Simulation summary

h-boron nitride (space group P6_3/mmc), N on the B site paired with a vacant B site, expt. lattice, q = +2, C2v by DFT-r2SCAN (remark: the defect's name may not fit its relaxed structure) -> average N–N separation (2 neighbors) for one of the two defect N atoms 1.346 Å, bond length N–N, 2nd shortest at the defect 1.340 Å, total spin magnetic moment 1 μ_B